Q: What does the study of a defect (r2SCAN, against HSE06's band edges) give for As on Se's site in Ag2CuPSe4 in I-4?
A: The defect formation energy E_f (EF at midgap, most favorable chemical potentials) is 1.14 eV.